formula & symmetry & case & theory & remark & density of electronic states g(E) within roughly 0.2 eV on either side of the Fermi level [states/eV per atom] & Fermi-surface average of v$_{F}$ [10⁵ m/s] \\
\hline
L12 TiPd3 & Pm-3m & +1.5% uniaxial strain along [111] & DFT (PBEsol) & doubtful: the average over energy may be far from the value at the Fermi level itself, and can even change the other way & 0.569 & 2.058 \\